DFT results

ordered Ta₀.₅Nb₀.₅Ir₃ (Fm3̄m, No. 225); DFT (r2SCAN); density 20.00 g/cm³; energy above competing phases 5 meV/atom; cohesive energy 7.86 eV/atom; states at Fermi level 0.30 per eV per atom
Mo₃Mn (P4/mmm, No. 123); DFT (r2SCAN); bulk modulus 204 GPa
Tl₂ScTiTe₄ (P2/m, No. 10), double counting: fixed, kelvin: 600; PBEsol+DMFT at 600 K with a fixed double counting, paramagnetic; paramagnet's gap by DMFT 0.0 eV; mass enhancement by DMFT 1.70; electronic heat capacity coefficient γ by DMFT, per formula unit 24.1 mJ/(mol K²); paramagnet's largest lasting local moment along one axis by DMFT 0.80 μB; largest instantaneous local moment along one axis by DMFT 1.65 μB
Pt2SnVSe6 (P21/m); r2SCAN+rVV10; volume 22 Å³/atom
Zn₃CoTe₅ (P3, No. 143); r2SCAN+rVV10; energy of formation -0.4 eV/atom
NaBaHgSb (P4/nmm, No. 129); DFT (r2SCAN); bulk modulus 28 GPa
Sc₂Ge₂SeF₁₃ (P1̄, No. 2); r2SCAN+rVV10; net moment 0.0 μB/atom
Ba₂Co₅P₄ (C2/m, No. 12); r2SCAN+DMFT at 600 K with a fixed double counting; magnetic ions' share of the states at the poorer edge of the gap by DMFT, taken as 0 if there is no gap or a wide band sets it 0.00 %
InAlS3 (P61); DFT (r2SCAN); shear modulus 19 GPa; Young's modulus 47 GPa
ZrNb2Fe4Co (R3m), (10-11) surface; DFT (r2SCAN); surface energy 2.5 J/m2
BaZr₄Si₂ (P4/mmm, No. 123); DFT (r2SCAN); volume 25 Å³/atom
BaCu₂O₂ (I4₁/amd, No. 141); DFT (r2SCAN); density 5.98 g/cm³; cohesive energy 4.60 eV/atom
Rh₄Cu (R3̄m, No. 166); PBEsol+DMFT at 600 K with a fixed double counting; magnetic ions' share of the states at the poorer edge of the gap by DMFT, taken as 0 if there is no gap or a wide band sets it 0.00 %
CdAlSbTe (R3m); r2SCAN+rVV10; density 5.11 g/cm³; energy above competing phases 15 meV/atom; cohesive energy 2.96 eV/atom
V₂NiH₆ (Immm, No. 71); DFT (r2SCAN); volume 6 Å³/atom
CuZnV₂O₆ (C2, No. 5); r2SCAN+U (remark: the magnetic order is undecided); net moment 0.1 μB/atom
Li₂TaO₃ (Cmcm, No. 63); DFT (r2SCAN); density 7.32 g/cm³; energy above competing phases 11 meV/atom; cohesive energy 5.93 eV/atom
Ni₂IrO₅ (Pnna, No. 52); r2SCAN+U; net moment 0.2 μB/atom
AgInS2 (Cm); DFT (r2SCAN); density 5.36 g/cm³; cohesive energy 3.31 eV/atom; vs measured: AgInS2 (chalcopyrite, I-42d): density = 4.97 g/cm³
ZrTiO₃ (Cc, No. 9); r2SCAN+U; energy of formation -3.3 eV/atom
Ru₃Bi₅ (P3̄, No. 147); r2SCAN+rVV10; density 10.15 g/cm³; energy above competing phases 54 meV/atom; cohesive energy 4.05 eV/atom; states at Fermi level 0.39 per eV per atom
Al₆O₈(O₂) (C2/m, No. 12); DFT (r2SCAN); energy of formation -2.9 eV/atom
bismuth manganite (BiMnO₃) (C2/c, No. 15); r2SCAN+U fit to orders; magnon bandwidth by the fit to orders 106 meV; Curie-Weiss temperature by the fit to orders 404 K; mean-field Curie temperature by the fit to orders 404 K; spin-wave stiffness by the fit to orders 101 meV Å²; vs measured: BiMnO3 (phase not stated): Curie-Weiss temperature = 126 K
TaBeB (P6₃/mmc, No. 194); DFT (r2SCAN); shear modulus 240 GPa; Young's modulus 548 GPa
Bi₂Mg₁₀Te₇ (Cmc2₁, No. 36); r2SCAN+rVV10; net moment 0.0 μB/atom
Zn2Al2O5 (C2/m); DFT (r2SCAN); volume 9 Å³/atom
BaScF (I4/mmm); DFT (r2SCAN); net moment 0.0 μB/atom
copper(II) selenide (CuSe) (P3̄m1, No. 164); DFT (r2SCAN); calculated band gap 0.0 eV
LiZr6TiB16 (P6/mmm); DFT (r2SCAN); net moment 0.0 μB/atom
CaCdVO₃Te (P2₁, No. 4); DFT (r2SCAN) (remark: the magnetic order is undecided); largest atomic moment 1.46 μB; magnetisation 0.09 T; size of the spin polarisation at Fermi level 53 %; lead of parallel spins over the best other order 0.0 meV per magnetic atom
Ag₂MgO₂ (P1̄, No. 2); DFT (r2SCAN); calculated least direct gap 0.16 eV
Y3ScSi3 (Cc); DFT (r2SCAN) (remark: the magnetic order is undecided); net moment 0.1 μB/atom